Computed values

4H-SiC, interstitial W, overall spin moment 1 μB when the defect charge is +1, 0 μB when it is 0
functional: r2SCAN
remark: such energies were too low in their lab check
classical (Franck-Condon) emission energy for radiative electron capture at charge +1: 0.65 eV
vertical defect-to-conduction-band transition energy, initial charge 0: 1.45 eV
vertical emission energy for radiative hole capture at charge state 0: 1.16 eV
vertical photoionization energy for hole emission from charge state +1: 1.96 eV

Ge(111), with one H on each top Ge atom, etch step (*Ge)3GeH + H2O(g) → (*Ge)2GeH(OH) + *GeH (H2O breaking the Ge-Ge back bond), 1.25 nm² cell
functional: r2SCAN+rVV10
remark: this method missed its lab check on barriers
forward barrier from the adsorbed state: 1.96 eV
relative TS energy (separated reactants = 0): 1.84 eV
Ea,rev: 0.94 eV
largest energy rise from any state to a later one on the reaction profile (overall barrier): 1.96 eV

alpha-quartz SiO2 (P3221), P on Si's site next to a vacancy of O, net spin 0 μB at charge +3 and 1 μB at charge +2, in a metastable form at charge +3
functional: HSE06
remark: the pair isn't bound at some charges; an unsure charge correction; the carrier changes its orbital on the way; from an extrapolated curve; such barriers missed their lab check, and real ones can be far lower
classical barrier for electron capture at charge state +3 (configuration-coordinate diagram): 0.95 eV
Marcus barrier for conduction-band electron capture by the +3 charge state: 1.86 eV
Marcus barrier for hole capture in charge state +2: 0.54 eV

amorphous InGaZnO_x (In/Ga/Zn molar ratio 2/1/3), In atom (bonded to 6 O; 3.89 Å from the defect) at an O vacancy holding two H (charge 0; as two H on metals; the missing O was bonded to 1 In, 1 Ga and 2 Zn; nearest metals Ga at 1.9 Å, Zn at 2.1 Å, Zn at 2.1 Å, In at 2.4 Å and Zn at 3.3 Å)
functional: r2SCAN
remark: not checked against measurements; a learned potential made the glass; with the core hole its sign may differ
initial-state contribution to the In 1s binding energy shift from the average over In atoms in the defect-free film: -0.10 eV
defect-induced initial-state shift in the In 1s binding energy of the same atom: -0.12 eV

reaction Ir(cyclo[CH2CHCHCHCHCH])(EtCp)* → Ir(EtCp)* + cyclo[CH2CHCHCHCHCH]* on Ir(211)
functional: harmonic transition-state theory on RPBE//rev-vdW-DF2
remark: close to its periodic image, so may depend on the cell's size; an earlier saddle may be higher
lg(k_fwd/s⁻¹) at 200 °C: 11.7
lg(k_fwd/s⁻¹) at 300 °C: 11.9
lg(k_fwd/s⁻¹) at 400 °C: 12.0
log10 of the reverse rate constant in s⁻¹ at 300 °C, per site at unit coverages: 4.6

a-C:H network whose H atomic fraction is 36% (represented by C96H54), one HF molecule, most stable site in a single supercell, center 2.1 Å from the nearest unperturbed host atom, shortest guest–host distance d(H–C) = 1.97 Å
functional: PBE0-D3(BJ) on r2SCAN+rVV10 geometries
remark: not checked against measurements; the glass is a bond-switching model
insertion energy (from the gas phase, negative when bound): -0.40 eV

amorphous InGaZnO4 quenched at 270 K/ps, Zn atom (bonded to 4 O at 1.89 to 2.06 Å), defect-free, melt-quenched sample 8
functional: r2SCAN with semicore states
remark: such values missed their lab check; a learned potential made the glass
zinc-67 quadrupolar coupling C_Q: -24.2 MHz

LiLaSn2 (Cmcm), r2SCAN-optimized geometry with lattice parameters c < a < b
functional: r2SCAN
areal ballistic conductance for transport normal to the (001) plane: 0.277 ×10¹⁵ S/m²
areal ballistic conductance for transport normal to the (100) plane: 0.283 ×10¹⁵ S/m²
areal ballistic conductance for transport normal to the (010) plane: 0.120 ×10¹⁵ S/m²
areal ballistic conductance for transport normal to the (110) plane: 0.278 ×10¹⁵ S/m²
areal ballistic conductance for transport normal to the (101) plane: 0.259 ×10¹⁵ S/m²
areal ballistic conductance for transport normal to the (011) plane: 0.273 ×10¹⁵ S/m²

OCHNCH(O)CO(ads) on Cu(111)
functional: optB88-vdW//rev-vdW-DF2
remark: the same calculation in rev-vdW-DF2 missed its lab check; some starts fell apart, so it may be short-lived
formation energy relative to H2O(g), CH4(g), NH3(g) and H2(g): 5.74 eV

reaction BH2F(g) + e⁻ → BHF⁺(g) + H⁻(g) + e⁻
functional: ωB97M-V//ωB97X-D3(BJ)
remark: not checked against measurements
thermochemical reaction threshold ΔE(0 K): 11.55 eV

SiO2 on Si(001), O atom (bonded to 2 Si at 1.63 Å with an angle of 128°; 3.4 Å from the defect's centre; 4.7 Å into the amorphous SiO2 from the interface) at a Si dangling bond (backed by three O) (charge 0; spin moment 1 μB; 3.1 Å into the amorphous SiO2 from the interface) in a stack
functional: PBEsol ΔSCF on HSE06 geometries
remark: atoms' shifts narrowly missed their lab check; one small model of the interface
initial-state contribution to the O 1s core-level shift relative to the same atom without the defect: 0.01 eV
O 1s chemical shift due to final-state effects, relative to the same atom in the defect-free system: -0.01 eV

CH2CCCHCHCHCC* → CH2CCCHCHCH* + C2* on Al/Ir-terminated IrAl(110)
functional: r2SCAN+rVV10//rev-vdW-DF2
remark: not checked against measurements
reaction energy with each species adsorbed separately: 0.10 eV